Calculated properties

Rh$_{4}$La$_{3}$Si$_{4}$ in I$\bar{4}$3m / r²SCAN / formation energy from the elements -0.99 eV atom⁻¹
Sc2Ni3Ge in R-3m / r²SCAN / formation energy from the elements -0.63 eV atom⁻¹